With r2SCAN meta-GGA, we obtain for Sr3Pd8Au in C2/m a density of electronic states g(E) within roughly 0.4 eV on either side of the Fermi level of 0.594 states/eV per atom.